When a (10-10) film of GdLa2O3 (about 9 Å thick (on the ordered crystal's own axes), with Y for the outermost La) is calculated with DFT-PBEsol, the density of states N(E) averaged over approximately E_F ± 0.2 eV is 0.432 states/eV per atom, the spin polarisation near the Fermi level is -25.71 % and the highest spin magnetic moment among all atomic sites is 6.739 μB. When the (11-20) surface plane of Ti2PtCuAl2 in P-6m2 (6.5 Å slab) is calculated with WC, the density of states N(E) averaged over approximately E_F ± 0.2 eV is 1.039 states/eV per atom. We ran DFT-HSE06 on the (010) surface plane of Nb2IrPdSi2 in Pmc21 (7.3 Å slab) and found that its density of states N(E) averaged over approximately E_F ± 0.2 eV is 0.588 states/eV per atom. When the (110) surface of ScZrNi2 in Fm-3m (6.7 Å film) is calculated with DFT-PBEsol, the density of states N(E) averaged over approximately E_F ± 0.2 eV is 0.795 states/eV per atom. When the (11-20) surface plane of Y2SnN in R-3m (7.0 Å slab) is calculated with DFT-r2SCAN, the density of states N(E) averaged over approximately E_F ± 0.2 eV is 0.479 states/eV per atom. When the (110) surface plane of Heusler YPd2Sn (7.1 Å slab) is calculated with mBEEF, the density of states N(E) averaged over approximately E_F ± 0.2 eV is 0.379 states/eV per atom. When the (101) surface plane of NiCu4Al5 in P4/mmm (5.8 Å slab) is calculated with DFT-HSE06 (remark: doubtful), the density of states N(E) averaged over approximately E_F ± 0.2 eV is 0.318 states/eV per atom. When the (11-20) surface of Y3Sc2 in R-3m (6.8 Å film) is calculated with DFT-HSE06, the density of states N(E) averaged over approximately E_F ± 0.2 eV is 1.470 states/eV per atom. We ran DFT-HSE06 on Ag4Al5 in I4/mmm and found that its density of states N(E) averaged over approximately E_F ± 0.2 eV is 0.301 states/eV per atom. We ran DFT-PBEsol on a slab model of the (110) surface of TaNiGa (roughly 12 Å in thickness, outermost Ga sites occupied by Al) and found that its density of states N(E) averaged over approximately E_F ± 0.2 eV is 0.609 states/eV per atom. We ran DFT-HSE06 on LaFeCN in P4/nmm and found that its density of states N(E) averaged over approximately E_F ± 0.2 eV is 0.218 states/eV per atom. When the (110) surface plane of Pd2Al in I4/mmm (14.5 Å slab) is calculated with r2SCAN+rVV10, the density of states N(E) averaged over approximately E_F ± 0.2 eV is 0.337 states/eV per atom.